Calculated properties

According to r²SCAN, Ba13Bi11O36 (P-1) has a total magnetic moment per atom of 0.00 μB/atom.
According to r²SCAN, orthorhombic Al₃FeMnSi (Amm2, #38) (remark: the magnetic order is undecided) has a maximum magnetic moment on an individual atom of 0.10 μB, a magnetic polarization J of 0.00 T and a lowest energy among non-FM spin configurations, referenced to FM of 0.0 meV per magnetic atom.